We ran optB88-vdW on monoclinic SO3 (P2_1/c) (+2.25% [001]/[010] shear strain) and found that its calculated energy gap is 6.00 eV.